Simulation summary

| Formula | Symmetry | System | Method | Calculated minimum direct band gap [eV] |
|---|---|---|---|---|
| Sc5CuSe6S2 | No. 160 | +1% biaxial strain in the (0001) plane, other dimensions held | N12-SX | 1.911 |